Calculated properties

When β-tridymite SiO<sub>2</sub> (+1.6% uniaxial deformation along [0001]) is calculated with non-SCC DFTB (tight binding), the lowest zone-center optical phonon frequency (negative if imaginary) is -105.4 cm-1.
In experiments on CdF2 (Fm-3m), the band gap is 8.0 eV (approximate). When fluorite CdF<sub>2</sub> is calculated with HSE06@PBE, the calculated E<sub>g</sub> is 5.10 eV.
When Hf2Zr3TaN6 (P3m1) (-1.5% biaxial strain in the (0001) plane) is calculated with PBE, the atomic volume is 11.5 Å³ per atom.
We ran PBE on Al<sub>4</sub>Ag<sub>3</sub> (Amm2) and found that its atomic volume is 17.4 Å³ per atom.
When TaLuO<sub>4</sub> (P-4m2) is calculated with GW (G₀W₀@PBE) (remark: doubtful), the calculated E<sub>g</sub> is 2.14 eV.
When TiHf<sub>2</sub>SiO<sub>8</sub> (Cmm2) ((100) biaxial strain, ε = +2%) is calculated with PBE (remark: doubtful), the E<sub>strained</sub> − E<sub>unstrained</sub> is 14.60 meV per atom.
We ran PBEsol on Si<sub>5</sub>Ge<sub>2</sub>CSn<sub>2</sub> (Imm2) (3 GPa) and found that its atomic volume is 20.1 Å³ per atom.
We ran r2SCAN on Ir<sub>2</sub>Pd<sub>2</sub>GeSi (P-6m2) and found that its atomic volume is 14.1 Å³ per atom.
We ran BLYP on Rh6PtNi (P-6m2) and found that its net spin moment is 0.31 μ_B/atom.
When a two-dimensional crystal of GeSe<sub>2</sub> is calculated with PET-OMat-S (machine-learned potential), the mean in-plane stiffness (2D Young's modulus) is 52.89 N/m.
We ran PW91 on layered NiLiO<sub>2</sub> (R-3m) ((0001) biaxial strain, ε = +1.5%) and found that its net spin moment is 0.25 μ_B/atom.
When Hf<sub>2</sub>InRbO<sub>6</sub> (I-42m) (4 GPa) is calculated with PET-OMAD-S+D3(BJ) (machine-learned potential), the atomic volume is 12.5 Å³ per atom.
When Al<sub>2</sub>In<sub>4</sub>N<sub>3</sub>As<sub>3</sub> (Cm) is calculated with PBE, the density is 5.383 g/cm3, the average nearest-neighbor distance is 2.169 Å, the unit cell dimension a is 6.578 Å, the cell parameter along the b axis is 11.37 Å, the unit cell dimension c is 6.432 Å and the ∠(a, c) of the conventional cell is 90.13 deg.
When MoTiN<sub>2</sub> (P4/mmm) is calculated with PET-OMAD-S (machine-learned potential), the C<sub>44</sub> is 78.14 GPa, the Poisson's ratio (Hill) is 0.326, the isotropic aggregate V<sub>P</sub> is 7.842 km/s, the isotropic aggregate V<sub>S</sub> is 3.986 km/s and the θ<sub>D</sub> from elastic constants is 626.5 K.
In the lab, unstrained RbCl (NaCl type, Fm-3m) shows a band gap of 8.2 eV. We ran GW (G₀W₀@LDA) on rock salt RbCl (Fm-3m) (keeping the KCl lattice) and found that its calculated E<sub>g</sub> is 8.04 eV.
When L12 FeNi<sub>3</sub> (Pm-3m) (-4.5% (001) biaxial strain, out-of-plane dimension fixed) is calculated with PBE, the average nearest-neighbor distance is 2.391 Å, the shortest Fe–neighbor distance in the first coordination shell is 2.391 Å and the first-shell Fe bond distance (max.) is 2.448 Å.
We ran PBEsol on HgCs<sub>2</sub>Se<sub>2</sub> (Pbam) (remark: doubtful) and found that its hole effective mass (harmonic mean over directions) is 2.822 mₑ.
When Zn<sub>3</sub>ScC<sub>2</sub> (P6/mmm) is calculated with PBE, the density is 5.862 g/cm3, the average nearest-neighbor distance is 2.336 Å, the unit cell dimension a is 5.160 Å, the unit cell dimension c is 3.257 Å and the average Sc-site bond length (20 nearest neighbors) is 3.050 Å.
We ran vdW-DF-C09 on In2GaAlS6 (P-6m2) (at 2 GPa) and found that its calculated direct gap E<sub>g</sub>,dir is 0.254 eV.
When HoAs (Fm-3m) is calculated with PBE (remark: not the ground state), the net spin moment is 1.92 μ_B/atom.
We ran PBEsol on Hf3TiGe4 (Cmmm) and found that its formation energy from the elements is -0.61 eV atom⁻¹.
When ordered Sn<sub>1.5</sub>Ge<sub>1.5</sub>N<sub>4</sub> (Pm) ((001) biaxial strain, ε = +1.5%) is calculated with PBEsol, the E<sub>strained</sub> − E<sub>unstrained</sub> is 3.343 meV per atom and the mean in-plane stress (negative in compression) is 2.782 GPa.
When NiPd (R-3m) is calculated with PW91, the net spin moment is 0.52 μ_B/atom.
We ran MACE-MPA-0 (machine-learned potential) on AlGa<sub>2</sub>P<sub>3</sub> (I-4m2) ((001) biaxial strain, ε = +1.5%) (remark: without LO-TO splitting) and found that its ω<sub>max</sub>(Γ) is 417 cm-1.